According to MS0, CoAl (P4/mmm) has a volume per atom of 11 Å³ per atom.